DFT results

compound; symmetry; functional; remark; E_mix (ref. GaSF and AlSF, both P3m1) [meV/atom]
monoclinic ordered Al₀.₅Ga₀.₅SF; Pm, no. 6; PBEsol+D3(BJ); doubtful: it includes the strain energy of another functional's geometry; 0.411